{"formula": "hydroxyl-covered (0001) plane of α-phase Al2O3 with 15.3 × 10¹⁴ bridging OH groups per cm²", "case": "ordered monolayer of the silanetriol C6H7F9O3Si (O-H* + R-Si(OH)3 → O-Si(OH)2R* + H2O, R = 1H,1H,2H,2H-perfluorohexyl)", "xc": "optB88-vdW on rev-vdW-DF2 geometries", "remark": "this kind of calculation missed its lab check; the silanes aren't cross-linked", "surface density that minimises the energy per molecule, of the two values 2.56 and 3.41 [molecules/nm²]": 3.41}